crystal	space group	system	theory	remark	density of states within about 0.4 eV of the Fermi energy [states/eV per atom]
tetragonal yttrium monophosphide	I4/mmm, No. 139	-	PW91	-	0.122
hexagonal molybdenum mononitride	P63/mmc, No. 194	-	MS2	-	0.409
pyrite-type ruthenium ditelluride	-	-	DFT (PBEsol)	-	0.606
orthorhombic Ta2WMoC4	Amm2, No. 38	neutral Ta vacancy (site 1 of 2), 24-atom cell	DFT (PBEsol)	-	0.426
La3In8Pb	Pmmm	Cd substituting for In (site 3 of 5), 12.5% Cd	DFT (r2SCAN)	doubtful	0.440
orthorhombic Hf3Zr2N5	Immm, No. 71	neutral N vacancy (site 2 of 3), 30-atom cell	rSCAN	-	0.294
tetragonal Ta2NbWCo12	I4/mmm, No. 139	-	DFT (r2SCAN)	-	0.787
trigonal SnPtSSe3	P3m1, No. 156	P at the Se position (site 1 of 3), 1 in 12	DFT-LDA	-	0.235